Formula; System; Theory; Remark; TS bond length of the reacting Ta–N pair [angstrom]; TS bond length of the reacting N–W pair [angstrom]
bare tungsten(110); "reaction Ta(NtBu)(NMe2)3 → Ta(NtBu)(NMe2)2* + NMe2* (Ta(NtBu)(NMe2)3 = (tert-butylimido)tris(dimethylamido)tantalum) at a full inhibitor layer of aniline (bound by aniline → C6H6N* + ½ H2; 2.0 per nm²), less one molecule per cell,, 1.48 nm² cell"; r²SCAN+rVV10; an unconfirmed saddle; 2.39; 2.44